Simulation summary

According to HSE06, Si substituting for Ga together with added H near the amorphous SiO₂/amorphous InGaZnO₄ interface (structural model 2) (4.2 Å from interface 1 on the amorphous InGaZnO₄ side) (remark: one site in one model; not checked against measurements) has a binding energy (positive if bound) relative to a free H atom (Fermi level at the VBM of amorphous InGaZnO4) of 5.03 eV, a binding energy (positive if bound) relative to a free H atom (Fermi level at mid-gap of amorphous InGaZnO4) of 3.72 eV and a binding energy (positive if bound) relative to a free H atom (Fermi level at the CBM of amorphous InGaZnO4) of 2.41 eV.